Calculated properties

Calculations on As substituting for P in EuPdP (space group P63/mmc) (1 in 8) with r²SCAN yield an electronic density of states near the Fermi level (within about 0.4 eV) of 2.089 states/eV per atom, a degree of spin polarisation around E_F of 86.91 %, a total magnetic moment per cell of 53.79 Bohr magnetons and a maximum site-projected spin moment of 6.733 Bohr magnetons.
Calculations on SrMgGaGe2 (space group I-4m2, tetragonal) with mBEEF yield an electronic density of states near the Fermi level (within about 0.4 eV) of 0.321 states/eV per atom.
Calculations on a neutral Rh vacancy in TiRh2Al (space group I4/mmm) (32-atom cell) with HSE12s yield an electronic density of states near the Fermi level (within about 0.4 eV) of 0.248 states/eV per atom.
With HSEsol, we obtain for the Sb_Sn defect (next to 12 Nb) in Ta2Nb10Sn3As (space group Pmmm, orthorhombic) (sublattice concentration 1/6) an electronic density of states near the Fermi level (within about 0.4 eV) of 0.707 states/eV per atom.